Crystal & Symmetry & System & Theory & Remark & Energy relative to the Fm-3m order [meV/atom] \\
\hline
YPd$_2$Bi & Pm$\bar{3}$m, no. 221 & - & r2SCAN meta-GGA & - & 115.6 \\
Ba$_2$CoOsO$_6$ & P4/mmm, no. 123 & P4/mmm atomic arrangement with 67% mixed pairs & DFT-LDA & doubtful: it includes the strain energy of another functional's geometry & 23.82 \\
magnesium hexafluorozirconate & P4/mmm, no. 123 & P4/mmm atomic arrangement with 67% mixed pairs & DFT (PBEsol) & - & 81.74 \\
ScCo$_2$Sn & P4/mmm, no. 123 & P4/mmm atomic arrangement with 33% mixed pairs & DFT-LDA & doubtful & 188.4 \\
HfScIr$_2$ & Pm$\bar{3}$m, no. 221 & - & DFT-LDA & doubtful: it includes the strain energy of another functional's geometry & 4.647 \\
strontium aluminum niobate & P4/mmm, no. 123 & P4/mmm atomic arrangement with 67% mixed pairs & HSE06 hybrid DFT & - & 45.40 \\
TiTa$_2$Mo & Pm$\bar{3}$m, no. 221 & - & rMS-RPBEl & doubtful: it includes the strain energy of another functional's geometry & -8.964 \\
FeRh$_2$In & P4/mmm, no. 123 & P4/mmm atomic arrangement with 67% mixed pairs & RPA@PBEsol & doubtful: it includes the strain energy of another functional's geometry & 44.29 \\
ZnMoF$_6$ & P4/mmm, no. 123 & P4/mmm atomic arrangement with 67% mixed pairs & PET-OMat-S (machine-learned potential) & - & 38.93 \\
HgSnBi$_2$ & P4/mmm, no. 123 & - & r2SCAN meta-GGA & doubtful & -31.19 \\
barium magnesium tungstate & P4/mmm, no. 123 & P4/mmm atomic arrangement with 33% mixed pairs & PET-OMAD-S (machine-learned potential) & - & 188.7 \\
Cs2LiLuI6 & P4/mmm & P4/mmm order with 33% unlike pairs & DFT (PBEsol) & - & 56.66 \\
cesium silver bismuth chloride & P4/mmm, no. 123 & P4/mmm atomic arrangement with 33% mixed pairs & PET-MAD-S 1.6+D3(BJ) (machine-learned potential) & - & 61.12 \\
Ba$_2$TiSnO$_6$ & P4/mmm, no. 123 & P4/mmm atomic arrangement with 33% mixed pairs & rigid-ion Morse (force field) & - & 6.857 \\
Ba6ScPbO2 & P4/mmm & P4/mmm order with 33% unlike pairs & vdW-DF3-opt2 & doubtful: it includes the strain energy of another functional's geometry & -0.101 \\
AgSbH$_6$ & P4/mmm, no. 123 & P4/mmm atomic arrangement with 33% mixed pairs & DFT-LDA & doubtful: it includes the strain energy of another functional's geometry & 63.44 \\